We ran DFT (LDA) on Ti3Co2RuSi3 [Amm2, No. 38] (remark: doubtful: it includes the strain energy of another functional's geometry) and found that its excess enthalpy over a mechanical mixture of P-62m TiCoSi and P-62m TiRuSi is 6.561 meV/atom.